Calculated properties

Crystal, Space group, Method, Remark, Result
Ga7N3SbAs3, "R3, No. 146", r2SCAN, -, "directional harmonic mean hole mass ⟨1/m_h*⟩⁻¹ 0.880 m_0; energy of mixing ΔE_mix (reference states: Ga7N3As4 and Ga7N3Sb4, both in space group R3) 16.20 meV/atom"
HfSe2BrCl, "P1, No. 1", HSE06+D3(BJ), -, "directional harmonic mean hole mass ⟨1/m_h*⟩⁻¹ 1.552 m_0; maximum phonon frequency at Γ (simulation cell) 329.4 cm-1; energy of mixing ΔE_mix (reference states: HfSe2Cl2 and HfSe2Br2, both in space group P-1) 5.046 meV/atom"
Zn2SiGeN4, "Pc, No. 7", r²SCAN+D3(BJ)-ATM, -, directional harmonic mean hole mass ⟨1/m_h*⟩⁻¹ 1.082 m_0
NaInAs2O7, "C2, No. 5", WC, doubtful, directional harmonic mean hole mass ⟨1/m_h*⟩⁻¹ 3.008 m_0
ScGa3Al2N6, "P-4m2, No. 115", PBEsol, doubtful, directional harmonic mean hole mass ⟨1/m_h*⟩⁻¹ 0.778 m_0
Cs2ZrBr3Cl3, P1, r²SCAN+rVV10, doubtful, directional harmonic mean hole mass ⟨1/m_h*⟩⁻¹ 1.817 m_0
CdMg3O4, R3m, PBEsol+U, -, directional harmonic mean hole mass ⟨1/m_h*⟩⁻¹ 1.086 m_0
Au2SbAsS4, "P1, No. 1", PBEsol+D3(BJ), -, directional harmonic mean hole mass ⟨1/m_h*⟩⁻¹ 0.557 m_0
NaAg3HfS4, P-43m, AM05, -, directional harmonic mean hole mass ⟨1/m_h*⟩⁻¹ 0.753 m_0
YSbO4, "I41/amd, No. 141", SOGGA, doubtful, directional harmonic mean hole mass ⟨1/m_h*⟩⁻¹ 1.762 m_0
BaSr2ZrSn2O9, P3m1, PBEsol, doubtful, directional harmonic mean hole mass ⟨1/m_h*⟩⁻¹ 1.140 m_0
MgCd2Zn5Se8, P3m1, AK13, -, directional harmonic mean hole mass ⟨1/m_h*⟩⁻¹ 0.725 m_0
Li2PbSSe2, "Cmc21, No. 36", HLE16, doubtful, directional harmonic mean hole mass ⟨1/m_h*⟩⁻¹ 1.493 m_0
Al2GaB2P5, "Cm, No. 8", LDA, doubtful: the gap is so narrow that the bands may be inverted, directional harmonic mean hole mass ⟨1/m_h*⟩⁻¹ 0.417 m_0
BaHfS3, "C2/m, No. 12", rev-vdW-DF2, -, directional harmonic mean hole mass ⟨1/m_h*⟩⁻¹ 0.450 m_0
Ag2Hg2Sc2TeS5, "P1, No. 1", vdW-DF-cx, doubtful, directional harmonic mean hole mass ⟨1/m_h*⟩⁻¹ 0.594 m_0
Cs2GeCl5Br, "I4mm, No. 107", PBEsol+D3, -, directional harmonic mean hole mass ⟨1/m_h*⟩⁻¹ 1.111 m_0; modulus of rigidity (Hill average) 9.63 GPa; E_VRH 24.71 GPa; C11 31.78 GPa; C12 9.60 GPa
AsSeCl, "P63mc, No. 186", PBEsol+D3(BJ), -, directional harmonic mean hole mass ⟨1/m_h*⟩⁻¹ 0.780 m_0
CsKNa2S2, "P4mm, No. 99", MS0, -, directional harmonic mean hole mass ⟨1/m_h*⟩⁻¹ 1.512 m_0
Li3NbO4, Imm2, WC, doubtful, directional harmonic mean hole mass ⟨1/m_h*⟩⁻¹ 3.402 m_0
Li6H5F, C2/m, LDA, doubtful, directional harmonic mean hole mass ⟨1/m_h*⟩⁻¹ 0.680 m_0
KAuO, "I4/mmm, No. 139", LDA, -, directional harmonic mean hole mass ⟨1/m_h*⟩⁻¹ 3.642 m_0
PbHg3ZnTe5, "R3m, No. 160", r2SCAN, -, directional harmonic mean hole mass ⟨1/m_h*⟩⁻¹ 0.214 m_0
Ge4SSe2Te, "C2/m, No. 12", HISS, doubtful, directional harmonic mean hole mass ⟨1/m_h*⟩⁻¹ 0.053 m_0